First-principles data

* face-centered cubic Au(110)/rhombohedral KDyS<sub>2</sub>(10-14) interface: r2SCAN+rVV10 minimum distance across the interface d<sub>min</sub> 2.44 Å, interfacial dipole 1.74 eV
* orthorhombic V<sub>2</sub>B<sub>3</sub>(010)/orthorhombic LaYO<sub>3</sub>(100) interface: r2SCAN+rVV10 minimum distance across the interface d<sub>min</sub> 1.97 Å, interfacial dipole 2.15 eV
* cubic TbHg(110)/bixbyite-type Pr<sub>2</sub>O<sub>3</sub>(110) interface: r2SCAN+rVV10 minimum distance across the interface d<sub>min</sub> 2.12 Å, interfacial dipole 2.58 eV
* C2/m NbAs2(10-1) on P63mc CdSe(10-10): r2SCAN+rVV10 minimum distance across the interface d<sub>min</sub> 2.60 Å, interfacial dipole 0.286 eV
* Cmcm NiB(111) on P63/mmc MnTe(10-12): r2SCAN+rVV10 minimum distance across the interface d<sub>min</sub> 2.27 Å, interfacial dipole 0.922 eV
* face-centered cubic Au(111)/monoclinic Al<sub>2</sub>Ge<sub>2</sub>O<sub>7</sub>(110) interface, fit 4: r2SCAN+rVV10 minimum distance across the interface d<sub>min</sub> 2.36 Å, interfacial dipole -1.31 eV
* cubic AcH<sub>2</sub>(111)/monoclinic Ba<sub>2</sub>Bi<sub>2</sub>O<sub>5</sub>(10-1) interface: r2SCAN+rVV10 minimum distance across the interface d<sub>min</sub> 2.38 Å, interfacial dipole 0.604 eV
* tetragonal Ti<sub>5</sub>Te<sub>4</sub>(100)/orthorhombic MgTi<sub>2</sub>O<sub>5</sub>(001) interface: r2SCAN+rVV10 minimum distance across the interface d<sub>min</sub> 1.92 Å, interfacial dipole 1.45 eV
* Fm-3m Au(111) on Pnma K2SO4(100): r2SCAN+rVV10 minimum distance across the interface d<sub>min</sub> 2.70 Å, interfacial dipole 0.931 eV
* bct In(110)/sillenite-type Bi<sub>12</sub>SiO<sub>20</sub>(100) interface: r2SCAN+rVV10 minimum distance across the interface d<sub>min</sub> 2.10 Å, interfacial dipole -0.193 eV
* face-centered cubic Au(111)/rhombohedral NaNO<sub>3</sub>(0001) interface: r2SCAN+rVV10 minimum distance across the interface d<sub>min</sub> 2.74 Å, interfacial dipole 0.916 eV
* Pm-3m ScAl3(110) on Pnma MoO3(100): r2SCAN+rVV10 minimum distance across the interface d<sub>min</sub> 1.77 Å, interfacial dipole -3.04 eV
* hexagonal Hf(0001)/monoclinic SrGa<sub>4</sub>O<sub>7</sub>(100) interface: r2SCAN+rVV10 minimum distance across the interface d<sub>min</sub> 2.08 Å, interfacial dipole -0.100 eV
* Fm-3m Ni(110) on P-62m NaO(10-10): r2SCAN+rVV10 minimum distance across the interface d<sub>min</sub> 1.81 Å, interfacial dipole 2.89 eV
* P63/mmc Ru(0001) on R-3 Te4O9(0001): r2SCAN+rVV10 minimum distance across the interface d<sub>min</sub> 2.06 Å, interfacial dipole 0.383 eV
* hexagonal Re(0001)/tetragonal Ba<sub>2</sub>ZrO<sub>4</sub>(110) interface: r2SCAN+rVV10 minimum distance across the interface d<sub>min</sub> 2.13 Å, interfacial dipole 2.28 eV